Simulation summary

[scalar-relativistic ωB97M-V] single gas-phase pair of neutral Sc and Ir atoms, lowest electronic state found, classical scattering, repulsive part of the potential, vs. center-of-mass energy (remark: not checked against measurements): σ_m at 100 eV = 4.01 Å², σ_m at 300 eV = 2.64 Å², σ_m at 1000 eV = 1.51 Å², σ_m at 3000 eV = 0.809 Å²
[RPBE] diffusion of the interstitial N along the Σ3 (111)[1-10] symmetric tilt grain boundary in CsCl-type RhAl (remark: not checked against measurements): energy change on moving the defect from bulk RhAl to the boundary (negative if energetically favourable) = -1.07 eV
[HSE06 on r2SCAN geometries] a-Ga-Zn-O (cation ratio Ga:Zn = 1:2), O atom (neighbours Zn at 1.90 Å (which has 4 O), Zn at 1.92 Å (4 O), Zn at 2.01 Å (4 O), Zn at 2.08 Å (3 O); 3.35 Å from the defect) at an O vacancy (charge +1; the missing O was bonded to 1 Ga and 2 Zn; nearest metals Zn at 1.7 Å, Ga at 1.9 Å, Zn at 2.5 Å, Zn at 3.4 Å and Zn at 3.4 Å) (remark: a learned potential made the glass; this form is never the stable one in HSE06): integrated s spin density within the atom's PAW sphere = 0.003 electrons, p-projected spin density integrated over the atomic PAW sphere = 0.042 electrons
[DFT-r2SCAN] lithium- and hafnium-codoped wurtzite GaN, with 2.08% and 4.17% of cation sites occupied, respectively, zero stress, one Ga45Hf2LiN48 special quasirandom structure (SQS), single-domain (remark: not checked against measurements): stiffness tensor element c11 = 340 GPa, stiffness tensor element c12 = 130 GPa, stiffness tensor element c13 = 99 GPa, stiffness tensor element c33 = 361 GPa, stiffness tensor element c44 = 92 GPa
[optB88-vdW on rev-vdW-DF2 geometries] pristine W(110), ordered monolayer of the alkyne C14H26 (R-C≡CH → RCC* + ½ H2, R = dodecyl), Γ = 3.54 molecules nm⁻², 1/cell (remark: not checked against measurements; noisy by about 0.05 eV): Φ_bare = 5.06 eV
[transition-state theory on rev-vdW-DF2//r2SCAN+rVV10] amorphous HfO2 with 6.7 OH per nm², reaction O-H* + Hf(NMe2)4 → O-Hf(NMe2)3* + HNMe2 (Hf(NMe2)4 = tetrakis(dimethylamido)hafnium) at a full inhibitor layer of butanethiol (bound by BuSH + OH* → C4H9S* + H2O; 3.3 per nm²), 1.19 nm² cell, gas at 10 Pa (remark: not checked against measurements; no saddle was found; one patch of a glass that a learned potential made; the products lie above the transition state; with estimated vibrations): log10 of the net rate per site in s⁻¹ at 150 °C, ignoring competing reactions = -5.1, log10 of the net rate per site in s⁻¹ at 250 °C, ignoring competing reactions = -5.5, log10 of the net rate per site in s⁻¹ at 350 °C, ignoring competing reactions = -5.8
[scalar-relativistic MP2] single gas-phase pair of neutral C and Mn atoms, lowest state found, head-on (180° c.m. scattering), c.m. energies (remark: not checked against measurements; far from CCSD(T), as second order isn't enough): internuclear separation at closest approach for E = 3 eV = 1.161 Å, internuclear separation at closest approach for E = 10 eV = 1.038 Å
[r2SCAN with semicore states] a-InGaZnO (In:Ga:Zn = 3:1:1), In atom (bonded to 5 O at 2.06 to 2.34 Å), quenched, defect-free, sample ID 4 (remark: such values missed their lab check, which had only other elements; a learned potential made the glass): ¹¹⁵In quadrupolar coupling constant C_Q = 202 MHz
[DD-PBE0 on HSE06 geometries] gallium(III) arsenide, arsenic vacancy defect, charge 0, spin 1/2, about Cs symmetry, nucleus: Ga with 3 As at 2.48 to 2.49 Å, with the most spin (remark: this charge is never the stable one; the isotropic part lacks core polarization): ⁶⁹Ga isotropic hyperfine coupling = 1904 MHz, ⁶⁹Ga anisotropic hyperfine parameter b (A∥ = a + 2b) = 62.7 MHz
[DFT-HSE06] Zn7Mo in Fm-3m, r2SCAN-relaxed structure: v_F (Fermi-surface average) = 7.79 ×10⁵ m/s
[r2SCAN ΔSCF on r2SCAN+rVV10 geometries] α-cristobalite SiO2(101) slab with 4.9 Si-bound CH3 per nm² of surface, surface C atom (bonded to 3 H, and to C of the adsorbate; 1.0 Å above the adsorbate-free surface's top heavy atom) beside reacted hexafluorobutadiene (turned into C5H3F6 (with CH3 from the slab, on Si)), adsorption density 0.61 nm⁻² (remark: its lab check passed, but had no case like this; other products may be lower): C 1s binding energy (referenced to the vacuum level of the adsorbate-free surface, calibrated to one measured line) = 290.35 eV
[r2SCAN+rVV10] zinc- and hafnium-codoped wurtzite AlN, with 25% and 25% of cation sites occupied, respectively, fully relaxed, single Al24Zn12Hf12N48 SQS: effective CN of Al = 3.9, average bond distance of Al to its bonded neighbors = 1.900 Å, effective CN of Zn = 3.8, average bond distance of Zn to its bonded neighbors = 2.037 Å, effective CN of Hf = 4.0, average bond distance of Hf to its bonded neighbors = 2.052 Å